FeIr2NbO8 in Imm2 | MACE-MPA-0 (machine-learned potential) | average volume per atom: 11.4 A^3/atom
t-ZrO2 | GGA-PBEsol | conduction-band effective mass: 0.79 m0